First-principles data

compound & system & functional & remark & trap level E$_t$(0/-1) measured from E$_V$ of the WS$_2$ monolayer [eV] \\
\hline
oxygen vacancy with an added nitrogen atom near the interface of amorphous HfO$_2$ deposited on monolayer WS$_2$ & 1.1 Å into the amorphous HfO2 from interface 1 & TASK & one site in one model; a metastable level in HSE06; the same calculation in HSE06 missed its lab check & 1.35 \\